Simulation summary

| Compound | Space group | Case | Method | Remark | Result |
|---|---|---|---|---|---|
| θ-Al2O3 | C2/m | Hf on Al's site next to Si on Al's site, charge 0, Cs symmetry | HSE06 at r²SCAN's lattice | - | mean Si–O distance (defect Si to 3 O neighbours) 1.712 Å |
| reaction Mo((CH3)3CN)2(N(CH3)2)2* + O* → Mo(CH3C(CH2)(CH3)N)((CH3)3CN)(N(CH3)2)2* + OH* on Mo(111) | - | - | harmonic transition-state theory on RPBE//rev-vdW-DF2 | - | base-10 logarithm of the per-site forward rate constant in s⁻¹ at 200 °C and unit coverages 6.0; base-10 logarithm of the per-site forward rate constant in s⁻¹ at 300 °C and unit coverages 7.2; base-10 logarithm of the per-site forward rate constant in s⁻¹ at 400 °C and unit coverages 8.1; lg(k_rev/s⁻¹) at 300 °C, site-normalised, unit coverages 7.7 |
| bare (0001)-oriented ruthenium surface | - | Cl atom (bonded to Al, and to Ru of the surface) of intact adsorbed AlMe2Cl, coverage 0.99 per nm² | PBEsol ΔSCF on r²SCAN+rVV10 geometries | not checked against measurements; at best metastable, as a reacted form is lower | core-level Cl 2p3/2 binding-energy shift (relative to Cl bonded to Al in gaseous AlMe2Cl, after adding the adsorbate-free surface's work function) -1.23 eV |
| the 180° domain wall on (010) in polar orthorhombic (Pca21) ZrO2 | - | with the tetragonal pattern reversed and the polar layers in register, which is locally Pbca, at -2% biaxial strain across the polar axis | r²SCAN+rVV10 | not checked against measurements | E_DW -60.8 mJ/m²; DW motion barrier, whole wall one step, O crossing the cation plane 160.4 mJ/m²; field that removes the barrier for the whole wall to move at 0 K (with oxygen crossing the cation plane) 10 MV/cm; polarization jump across the wall, with O passing through the cation plane 128.9 μC/cm2; excess thickness due to the domain wall -4 pm |
| m-phase HfO2(001) contacted on both sides by Ti3AlC(001) | - | Al atom (bonded to 1 O at 1.87 Å and 8 Ti at 2.76 to 3.04 Å; in the electrode's outer plane) in a stack | r²SCAN ΔSCF | atoms' shifts narrowly missed their lab check; one small model of the interface; the stack's own moments are left out; the frozen core made Al's shifts 12% off in test molecules | Al 2p core-level shift relative to the mean binding energy inside the electrode 0.47 eV |
| α-cristobalite SiO2(101) with 4.9 single silanols per nm² | - | band of the Si-O stretch of OH bonded to Hf and Si (mixed with the motion of the slab's own bonds; one mode per cell) at the reacting site before the step O-HfCl3* + N2H4 → O-HfCl2(NHNH2)* + HCl (earlier: HfCl4 binds at O-H and loses Cl as HCl), 1.6 nm² cell | DFT (PBEsol) | not checked against measurements; less sure, as it couples to atoms that were held | surface-normal component of the infrared intensity per cell 39 km/mol |
| aqueous Si-O scission with OH⁻ as the etching species (Si(OSiH3)F2-OSiH3 cluster for SiO2) | - | 3 further explicit waters, etchant at 1 mol/L, associative path | r²SCAN-D4/SMD//B3LYP-D4 | this method missed its lab check; the change with temperature is unreliable | log10 of the pseudo-first-order Eyring rate constant per bond in s⁻¹ at 80 °C and 1 mol/L etchant 4.3 |
| Be2Hf | #191 | r2SCAN structure | HSE06 hybrid DFT | the lattice has imaginary phonons at 295 K in one or more functionals | ⟨v_F⟩ 6.71 ×10⁵ m/s |